DFT results

Formula & Space group & System & Method & Remark & Result \\
\hline
YAG (yttrium aluminum garnet) & - & vanadium substituting for Y & HSE06 & this method missed its lab check on levels & FWHM at 300 K of the luminescence from hole capture by a centre of charge -1 0.72 eV \\
rhombohedral barium titanium oxide & R3m, no. 160 & Mo(Ti) center & DD-RSH-CAM & - & FWHM at 300 K of the luminescence from hole capture by a centre of charge +1 0.76 eV \\
argutite (germanium oxide) & - & Sr(Ge) center & HSE06 & a charge may not be stable & full width at half maximum of the emission band at 300 K for electron capture at charge -1 0.85 eV \\
Zn4SeS3 & P-43m, no. 215 & W(Zn) center, ordered phase of the alloy & HSE06 & - & full width at half maximum of the emission band at 300 K for electron capture at charge +2 0.38 eV \\
Al7BN8 & Cm & Ni on B's site, an ordered alloy & DD-RSH-CAM & this method missed its lab check on levels & full width at half maximum of the emission band at 300 K for electron capture at charge 0 0.68 eV \\
wurtzite cadmium selenide & P6_3mc, no. 186 & Pb(Cd) center & DD-RSH-CAM & - & full width at half maximum of the emission band at 300 K for electron capture at charge +1 0.35 eV \\
BN & F-43m & Sr on B's site & DD-RSH-CAM & not converged with the cell's size; this method missed its lab check on levels & full width at half maximum of the emission band at 300 K for electron capture at charge 0 0.66 eV \\
InAlP2 & P-4m2, no. 115 & Zr(Al) center & HSE06 & this method missed its lab check on levels & FWHM at 300 K of the luminescence from hole capture by a centre of charge 0 0.22 eV \\
Al2SbAs & P-4m2 & interstitial Ru, an ordered alloy & DD-RSH-CAM & a lower state may be missing; this method missed its lab check on levels & full width at half maximum of the emission band at 300 K for electron capture at charge +1 0.23 eV \\